Calculated properties

Crystal & Symmetry & System & Method & Remark & Result \\
\hline
zirconium tin sulfide ZrSn2S6 & No. 162 & - & DFT-LDA & - & shear modulus (Hill average) 20.97 GPa; Young's modulus (Hill average) 53.39 GPa; elastic constant C11 113.4 GPa; elastic constant C12 37.81 GPa; elastic constant C13 20.52 GPa \\
SrPd4Si2 & P42/mnm & (001) surface, 3.8 Å film & HSE06 hybrid DFT & doubtful: it includes the strain energy of another functional's geometry & surface energy 1.3 J/m² \\
zirconium platinum silicide ZrPtSi & No. 189 & (10-10) facet, thickness t = 3.8 Å & DFT (PBEsol) & - & work function 4.8 eV \\
Nb5WC2N4 & P3m1 & P substituting for N (site 4 of 4), 1 in 16 & HSE06 hybrid DFT & - & substitution energy 2.9 eV \\